Crystal & Space group & System & Functional & Volume [A^3/atom] \\
\hline
GeSi3O8 & Immm & +1.5% biaxial strain in the (010) plane & GGA-PBEsol & 8.4 \\